First-principles data

At the PBE level, Ta4OsSiB2 [I4/mcm] shows a heat of formation of -0.63 eV per atom. According to r²SCAN, CrOsO4 [Cmmm, orthorhombic] has a total magnetic moment per atom of 0.00 μB per atom. At the r²SCAN level, Co16C [Im-3m] shows a heat of formation of 0.09 eV per atom. According to a learned potential, harmonic, on a structure that the potential relaxed and DFT didn't, Ag2SrC4N4 [P4/mmm, tetragonal] has a lowest zone-center optical phonon frequency (MLIP, imaginary shown as negative) of 46 cm-1, a highest Γ-point phonon frequency without LO-TO splitting (machine-learning potential) of 2209 cm-1, a lowest phonon frequency at cell-doubling wavevectors from a machine-learning potential (negative if imaginary) of -57 cm-1, a frequency of the most unstable phonon mode with a machine-learned interatomic potential (negative, or 0 if all modes are stable) of -57 cm-1 and a phonon ω_max (MLIP) of 2209 cm-1.